Calculated properties

Crystal & System & Theory & Remark & Mean reaction energy (from zero up to this coverage) [eV] \\
\hline
F adsorbed on clean Ir(100), coverage 3.4 nm⁻² & reaction HF(g) → F(surface) + 1/2 H2(g), periodic surface cell, 1.18 nm² in area & rev-vdW-DF2//r2SCAN+rVV10 & r2SCAN+rVV10 missed its lab check & -0.04 \\
GaN(10$\bar{1}$0), bare before modification, with each of 6.1 N per nm² replaced by 3 F & reaction N(surface) + 3/2 F2(g) → 3 F(surface) + 1/2 N2(g), periodic surface cell, 0.99 nm² in area & RPBE//r2SCAN+rVV10 & not checked against measurements; a rebuilt layer, which a real surface needn't reach & -9.69 \\